Computed values

Within PBEsol, from the optical spectrum, tetragonal Li$_{2}$Cd$_{2}$Sn (space group P4/mbm, no. 127) (wavelength: 300, thickness: 10) is found to have a Drude plasma frequency of 6.32 eV. Within LDA, MgMoO4 (space group Cmcm) is found to have a heat of formation of -2.56 eV per atom. In experiments on MgMoO4 (C2/m), the formation enthalpy is -1400.8 kJ/mol (298 K).